Computed values

DFT (r2SCAN) gives TaRhAl₂(110) surface (P4/mmm) (8.3 Å film) a surface energy per unit area of 2.16 J/m2.